diamond cubic Si [Fd-3m], Ta on Si's site, charge -1, 2 unpaired electrons, no free-carrier scattering, 1e20 defects/cm³; HSE06 (partly with r²SCAN force constants) + T-matrix and Boltzmann transport (remark: the same calculation in r2SCAN missed its lab check on dopants that give free carriers; leaves out scattering by the defect's spin or reorientation; from a small supercell, whose images affect the defect strongly); κ_L (300 K, defect mass perturbation only): 63.7 W/(m·K); LTC at 300 K with the defect modelled solely by changes in interatomic force constants: 96.5 W/(m·K)
zinc-blende GaAs [F-43m], Na on Ga's site, charge -2, no free-carrier scattering, 1e20 defects/cm³; r²SCAN + T-matrix and Boltzmann transport (remark: this method missed its lab check on dopants that give free carriers); κ_L (300 K, defect mass perturbation only): 36.8 W/(m·K)
4H-silicon carbide [No. 186], fluorine atom occupying a carbon lattice site, 4H polytype, hexagonal (h) C site, neutral, 1 unpaired electron, F relaxed off the site, 1e20 defects/cm³, averaged over directions; r²SCAN + T-matrix and Boltzmann transport (remark: this method missed its lab check; leaves out scattering by the defect's spin or reorientation; may not be converged in the phonon mesh; rough, as a distortion around the defect is nearly unstable); κ_L (300 K, defect mass perturbation only): 416 W/(m·K); LTC at 300 K with the defect modelled solely by changes in interatomic force constants: 159 W/(m·K)
wurtzite aluminum nitride [No. 186], erbium atom occupying an aluminum lattice site, 1 × 10²⁰ neutral defects per cubic centimeter; r²SCAN + T-matrix and Boltzmann transport (remark: this method missed its lab check); lattice thermal conductivity perpendicular to the c axis at 300 K: 113 W/(m·K); lattice contribution to the thermal conductivity in the c direction at 300 K: 117 W/(m·K)
α-Al2O3 [R-3c], N on O's site, charge +5, N relaxed off the site, like an interstitial beside a vacancy, no free-carrier scattering, 1e20 defects/cm³, averaged over directions; HSE06 (partly with r²SCAN force constants) + T-matrix and Boltzmann transport (remark: the same calculation in r2SCAN missed its lab check on dopants that give free carriers; the defect's scattering is probably a little low); LTC at 300 K with the defect modelled solely by changes in interatomic force constants: 24.2 W/(m·K)
rhombohedral ZnInGaO4 (indium gallium zinc oxide) [No. 160], antimony atom occupying a gallium lattice site, modeled as ordered, 1 x 10^20 defects per cm^3 of charge +2, ignoring phonon scattering by free carriers, mean over all directions; r²SCAN + T-matrix and Boltzmann transport (remark: this method missed its lab check on dopants that give free carriers; the real, disordered material conducts heat much less well); κ_L (300 K, defect mass perturbation only): 23.8 W/(m·K)
corundum-type gallium(III) oxide, phosphorus atom occupying a gallium lattice site, defects of charge +2, no scattering by free electrons or holes, mean over crystal directions; HSE06 (partly with r²SCAN force constants) + T-matrix and Boltzmann transport (remark: the same calculation in r2SCAN missed its lab check on dopants that give free carriers; the defect's scattering is probably a little low); lattice thermal conductivity (LTC) with 1 × 10^17 defects/cm^3 at T = 300 K: 14.7 W/(m·K); lattice thermal conductivity κ_L (300 K, 1e18 defects/cm³): 14.7 W/(m·K); phononic thermal conductivity at 300 K with 1 × 10¹⁹ defects per cubic centimetre: 14.5 W/(m·K); phononic thermal conductivity at 300 K with 1 × 10²⁰ defects per cubic centimeter: 13.4 W/(m·K); 300 K lattice thermal conductivity at a defect density of 1E21 cm-3: 9.25 W/(m·K)
beta-silicon nitride, phosphorus atom occupying a silicon lattice site, charge state -1, off-site P (interstitial–vacancy-like), free-carrier scattering neglected, defect concentration 1×10²⁰ cm⁻³, directionally averaged; r²SCAN + T-matrix and Boltzmann transport (remark: this method missed its lab check on dopants that give free carriers; the defect's scattering is probably a little low; this method makes the pure crystal's conductivity far too high); LTC at 300 K with the defect modelled solely by changes in interatomic force constants: 115 W/(m·K)
B1 magnesium oxide, zinc atom occupying a magnesium lattice site, 1 × 10²⁰ neutral defects per cubic centimeter; HSE06 (partly with r²SCAN force constants) + T-matrix and Boltzmann transport (remark: the same calculation in r2SCAN missed its lab check); LTC at 300 K with a 20 nm boundary MFP: 18.3 W/(m·K); LTC at 300 K with a 100 nm boundary MFP: 28.8 W/(m·K); LTC at 300 K with a 1000 nm boundary MFP: 38.2 W/(m·K)
cubic diamond (carbon), tungsten in an interstitial position, charge-neutral; HSE06 (partly with r²SCAN force constants) + T-matrix and Boltzmann transport (remark: the same calculation in r2SCAN missed its lab check; from a small supercell, whose images affect the defect strongly); lattice thermal conductivity (LTC) with 1 × 10^17 defects/cm^3 at T = 300 K: 2560 W/(m·K); lattice thermal conductivity κ_L (300 K, 1e18 defects/cm³): 2270 W/(m·K); phononic thermal conductivity at 300 K with 1 × 10¹⁹ defects per cubic centimetre: 1340 W/(m·K); phononic thermal conductivity at 300 K with 1 × 10²⁰ defects per cubic centimeter: 364 W/(m·K)